[PBEsol on r2SCAN geometries] V2N [P-31m], dissolved K, rich limits set by the pure elements or spontaneous vacancies, ignoring other compounds (remark: the same calculation in r2SCAN missed its lab check): activation energy for V-vacancy-mediated diffusion at equilibrium under V-rich conditions, referenced to the most stable site = 4.84 eV, activation energy for V-vacancy-mediated diffusion at equilibrium under N-rich conditions, referenced to the most stable site = 3.15 eV